DFT results

According to r2SCAN+rVV10, the reaction O-H* + TaF5 → O-TaF4* + HF (first ligand exchange) on hydroxylated α-Al2O3(0001) with 15.3 bridging OH per nm² (in-plane supercell area of 1.37 nm²) has a d_Ta–O (newly formed bond, final state) of 1.92 Å.